Calculated properties

According to r2SCAN, SiSn (Cm) has a ΔE_f of 0.13 eV atom⁻¹.

According to PBE, rhombohedral KAsF6 (R-3) (-1.5% uniaxial strain along [11-20]) has a low-frequency dielectric constant of 6.6.

At the PBEsol level, NbW4MoC6 (niobium tungsten molybdenum carbide) (#187) shows a density of states within about 0.4 eV of the Fermi energy of 0.268 states/eV per atom.

At the r2SCAN+rVV10 level, Ge3Si11 (#44) (under 1.5 GPa) shows a hole effective mass (harmonic mean over directions) of 0.198 mₑ.

According to PBE, Li3Ni3TeO8 (#166) has a magnetization M of 0.33 μB per atom.

At the r2SCAN level, CaH2GeO4 (#122) (under 6 GPa) shows a V/N of 9.7 Å³/atom.

According to GW (G₀W₀@PBE), InGa3SeS3 (P3m1) (-0.8% biaxial strain in the (0001) plane) has a calculated VBM–CBM gap of 2.16 eV.

At the SevenNet-0 (machine-learned potential) level, ordered Sn0.25Si0.75O2 (#5) shows a V/N of 16.5 Å³/atom.

According to PBEsol, Co2Ni3Si10 (cobalt nickel silicide) (#71) (+3% [100] uniaxial strain) has a V/N of 12.9 Å³/atom.

At the PW91 level, Zr2FeBiTe2 (P-4m2) (+3% biaxial strain in the (001) plane) shows a magnetization M of 0.33 μB per atom.

According to PET-OMAD-S (machine-learned potential), CsAsI4 (#65) has a ΔE_f of -0.70 eV atom⁻¹.

According to SCAN, intermetallic Fe7Ru (#187) (under 16 GPa) has a V/N of 9.8 Å³/atom.

At the r2SCAN level, intermetallic NbAg3 (#221) (keeping the VAg3 lattice) shows a calculated VBM–CBM gap of 0.00 eV.

According to r2SCAN, Nb2TiMoO8 (niobium titanium molybdenum oxide) (#8) (remark: not the ground state; doubtful) has a V/N of 13.2 Å³/atom.

At the PET-OMat-S (machine-learned potential) level, a two-dimensional crystal of tin dibromide shows a lowest zone-center optical phonon frequency (negative if imaginary) of 48.07 1/cm.

At the RPBE+D3 level, ordered Sn0.25Ge0.25Si0.5O2 (#65) shows an electron effective mass m* of 0.28 mₑ.

According to PBE+D3(BJ), Li3AgAuBr5 (lithium silver gold bromide) (#44) has a ΔE_f of -1.10 eV atom⁻¹.

At the PBEsol level, ZnAuAlO4 (zinc gold aluminum oxide) (#160) (under 4 GPa) shows an a-axis length of 3.299 angstrom, a unit cell dimension c of 24.74 angstrom, a ρ of 7.550 g/cm3, an average nearest-neighbor distance ⟨d_NN⟩ of 1.940 angstrom, a distance from oxygen to the closest atom in its first coordination shell of 1.864 angstrom and a longest O bond length in the first coordination shell of 2.130 angstrom.

According to r2SCAN, AgCoAl (R3m) has a magnetization M of 0.46 μB per atom.

According to PBEsol, In2Ga5As2Sb5 (Cm) has a ΔE_f of -0.12 eV atom⁻¹.

According to BLYP, ordered Ba0.5Ca0.5SnO3 (#123) has a V/N of 14.9 Å³/atom.

According to SCAN, Mo2CoNiSi8 (molybdenum cobalt nickel silicide) (#10) (under 12 GPa) has a density of states within about 0.4 eV of the Fermi energy of 0.264 states/eV per atom.

At the PBEsol level, NaAgCl2 (P3m1) shows an electron effective mass m* of 0.37 mₑ.

According to RPBE, Ba2ZrTiO6 (Fm-3m) has a calculated minimum direct energy gap of 2.353 eV.